formula & space group & system & functional & surface energy [J/m²] \\
\hline
WTi & Cmme & (010) surface plane, 4.5 Å thick film & EAM (force field) & 1.90 \\
BaCd & Pm-3m & (110) surface, 8.8 Å film & PET-MAD-S 1.6 (machine-learned potential) & 0.44 \\